Calculated properties

- α-quartz SiO2(0001) surface at a geminal hydroxyl coverage of 9.7 nm⁻², surface O atom (bonded to Si; accepting an H bond from N, accepting an H bond from O; 0.3 Å below the adsorbate-free surface's top heavy atom) beside reacted HfCp(NMe2)3 (turned into C11H25HfN3 (with H2 from the slab, on O)), adsorbate coverage of 0.70 per nm²: r2SCAN+rVV10 (remark: other products may be lower) O–Si bond length 1.58 Å, hydrogen-bond distance to the H of the donor O–H group 1.49 Å, hydrogen-bond distance to the H of the donor N–H group 1.73 Å